Calculations on ordered Si$_{0.5}$Ge$_{2.5}$N$_{4}$ (Pm, No. 6) (+3% biaxial strain in the (001) plane, other dimensions held) with PBEsol yield a m$_{e}$* of 0.25 mₑ.
Calculations on Ni$_{2}$PdCoFe$_{4}$ (Amm2, No. 38) (+4.5% biaxial strain in the (001) plane) with PBEsol yield a maximum distance from Fe to its first-shell neighbors of 2.753 Å and a perpendicular strain ε$_{⊥}$ along the (001) normal of -3.486 %.
Calculations on InCdScO$_{4}$ (R3m, No. 160) (at 10 GPa) with HSE06 yield a calculated bandgap of 2.91 eV.
With PBE, we obtain for Zn2SnGeO6 (R3) a density ρ of 6.235 g/cm³, a mean NN distance of 1.974 Å, a lattice constant a of 5.227 Å, a c of 14.12 Å and an average Zn-site bond length (6 nearest neighbors) of 2.196 Å.